First-principles data

ωB97M-V/SMD//B3LYP-D4 with no outer waters gives [Pb(C₂H₃N₃)₂(H₂O)₃]²⁺(aq) (roughly square pyramidal, singlet, ligand bound by 2 ring N, protonated at ring N ×2; ligand, in any protonation state: 1,2,4-triazole) a lowest Wiberg bond order from Pb to the ligand's ring N of 0.30, a highest Wiberg bond order from Pb to the ligand's ring N of 0.35, a lowest Wiberg bond order from Pb to water of 0.16 and a highest Wiberg bond order from Pb to water of 0.23.